- K₂MgI₂Br₂ (space group I4/mmm, tetragonal): DFT-r2SCAN K0 18 GPa
- Pt₂Sb₃Te (space group Pm, monoclinic): r²SCAN+rVV10 formation energy per atom -0.46 eV/atom
- TlSrHfSbO6 (space group F-43m): DFT-r2SCAN interband spacing to the next-higher band at the electron band edge 1.87 eV, minimum splitting between the top two valence bands near the VBM 1.32 eV, smallest principal effective mass of holes 1.02 m₀, hole effective mass in the heaviest direction 1.02 m₀, abs(Ev↑ − Ev↓) 0.00 eV, vertical energy spacing from the valence band edge to the next band below 1.42 eV
- Zn₁₉Hf₃Zr₁₆NbN₄₀ (space group Cm, monoclinic): DFT-r2SCAN total magnetic moment per atom 0.00 μB/atom
- Mg₂Ge₃O₈ (space group P4₃32, cubic): DFT-r2SCAN shear modulus 63 GPa, Young modulus 166 GPa
- Zr₅AgIn₃ (space group P6₃/mcm, hexagonal): DFT-r2SCAN formation energy per atom -0.31 eV/atom
- α-Ta₃Ge: DFT-r2SCAN mass density 14.82 g/cm³, formation energy with respect to competing phases 19 meV/atom, cohesion energy 7.20 eV/atom, N(EF) 0.62 per eV per atom [measured: density = 14.83 g/cm³ (Fe3P type, X-ray density, X-ray powder diffraction)]
- Ca₃Al₂Hf₂SiO₁₂ (space group I-42d, tetragonal): DFT-HSE06 calculated min. direct gap 6.43 eV
- Zr3N2Se2 (space group R-3m): DFT-r2SCAN volume 17.3 Å^3/atom
- ordered TiGe₀.₅Si₁.₅ (space group Pmmn, orthorhombic), (001) facet: DFT-r2SCAN (remark: on the Ti side of (001), next to Ti) r2SCAN activation energy for dissociation of adsorbed H₂O 0.67 eV, final-state energy for H₂O dissociation onto adjacent sites (r2SCAN) -1.41 eV, r2SCAN TS energy for H₂O dissociation relative to the gas-phase molecule and clean surface -0.09 eV
- RaTiO₃ (space group R3m, rhombohedral): r²SCAN+rVV10 total magnetic moment per atom 0.00 μB/atom
- Mg₁₁RuW₁₂O₄₈ (space group P2, monoclinic): r²SCANh calculated band gap including spin-orbit coupling 1.77 eV, mass density 7.10 g/cm³, formation energy with respect to competing phases 9 meV/atom
- Bi₂Po (space group P2₁/m, monoclinic): r²SCAN+rVV10 shear modulus 11 GPa, Young modulus 28 GPa
- Mg22SnTe24 (space group Amm2): DFT-HSE06 calculated energy band gap 1.59 eV
- Nd₆O₇Se₂ (space group P-3m1, trigonal): DFT-HSE06 (remark: 4f levels left out) calculated energy band gap 3.17 eV
- Zr₃Bi₂P₂ (space group R-3m, rhombohedral): r²SCAN+D4 K0 49 GPa
- B3AsP2 (space group Cc): r²SCAN+rVV10 K0 162 GPa
- TlAsO2 (space group Pbcm): an optimally tuned hybrid (PBE-based) tuned short-range Hartree–Fock exchange fraction 20.9 %, Wannier function spread (tuning orbital) 1.58 Å²
- SrTh(BO3)2 (space group Pmc21): DFT-HSE06 low-frequency dielectric constant 15.3
- Mg₄ON₂ (space group R3m, rhombohedral): r²SCAN+rVV10 K0 119 GPa
- Cr2O3 (space group R-3c), (01-12) surface: RPBE H adsorption energy (RPBE) 0.29 eV
- Mo2SiS6 (space group Cmm2): r²SCAN+rVV10 total magnetic moment per atom 0.00 μB/atom
- Mn4Al11 (space group P-1): DFT-r2SCAN largest site-resolved magnetic moment 2.62 μ_B, saturation magnetic polarisation Js 0.12 T, magnitude of the spin polarisation of the Fermi-level density of states 9 %
- CuRuO₄ (space group Cmmm, orthorhombic): DFT-r2SCAN formation energy per atom -0.86 eV/atom